CsSnTaS5 [P-1, No. 2]
functional: r2SCAN+rVV10
⟨q_Bader⟩(Cs): 0.84 e
⟨q_Bader⟩(Sn): 1.58 e
⟨q_Bader⟩(Ta): 2.21 e
⟨q_Bader⟩(S): -0.93 e

SrCa2Ge4 [Immm, No. 71]
functional: DFT (r2SCAN)
mean Sr Bader volume: 20.0 Å³
mean Ca Bader volume: 15.2 Å³
mean Ge Bader volume: 31.1 Å³

CsPuH2Cl8 [P-1, No. 2]
functional: r2SCAN+rVV10
energy separation to the next valence band of the same spin: 0.02 eV

C20H16Cd2N10O16 [P-1]
functional: r2SCAN+rVV10
theoretical direct band gap: 2.28 eV

Bi2MgMnSe4Br2 [C2/m, No. 12]
functional: r2SCAN+rVV10
volume per atom: 26 Å^3/atom

MgGaRhO4 [Imma, No. 74]
functional: DFT (r2SCAN)
magnitude of e²qQ/h at the Ga site: 15.5 MHz
highest Ga NQR frequency: 7.94 MHz
principal EFG component Vzz at the Rh site: -3.95 ×10²¹ V/m²
(Vxx − Vyy)/Vzz at the Rh site: 0.40

La3Mg2Pt3 [P63/mcm, No. 193]
functional: DFT (r2SCAN)
real permittivity ε′ at 633 nm: -6.5
dielectric loss factor ε″ at 633 nm wavelength: 13

Fr3MnF6 [I4/mmm]
functional: r2SCAN+U
E_form: -2.9 eV atom⁻¹

TlCaUCl6 [P-31c, No. 163]
functional: r2SCAN+U
Tl 6s orbital occupancy per atom: 2.0
occupied Tl 6s band center relative to the valence band maximum: -5.11 eV
Tl 6p orbital occupancy per atom: 0.6
U 6d orbital occupancy per atom: 1.6
U 5f orbital occupancy per atom: 3.2
occupied U 5f band center relative to the valence band maximum: -0.07 eV

Sc3Zr3IrTe2 [P-62m, No. 189]
functional: DFT (r2SCAN)
resistivity × MFP, worst axis: 50.8 ×10⁻¹⁶ Ω m²
current spin polarisation P: 10 %

ScNi2IrB [P4/mmm]
functional: DFT (r2SCAN)
Drude plasma energy ħΩ_p: 3.75 eV
RMS Fermi velocity: 4.20 ×10⁵ m/s
electrical resistivity times electron MFP: 16.1 ×10⁻¹⁶ Ω m²
lowest Drude plasma frequency: 3.73 eV
largest principal value of ωp: 3.76 eV
product of resistivity and electron mean free path along the most favourable axis: 16.0 ×10⁻¹⁶ Ω m²

Mn4AuS8 [F-43m, No. 216]
functional: DFT (r2SCAN)
reflectivity at 450 nm: 38 %
reflectivity at 550 nm: 36 %
reflectivity at 633 nm: 37 %
reflectivity at 650 nm: 38 %